formula; case; functional; remark; result
gas-phase dissociative electron attachment e⁻ + Mo(PhEt) → Mo⁻ + PhEt; PhEt: ethylbenzene; B2GP-PLYP-D3(BJ)//ωB97X-D3(BJ); not checked against measurements; reaction threshold energy from thermochemistry at 0 K 1.07 eV
zinc blende GaN with Sr on 16.7% of the cation sites and Zr on 16.7% of the cation sites; stress-free, one quasi-random Ga32Sr8Zr8N48 cell; DFT (r2SCAN); not checked against measurements; lattice parameter a 4.751 Å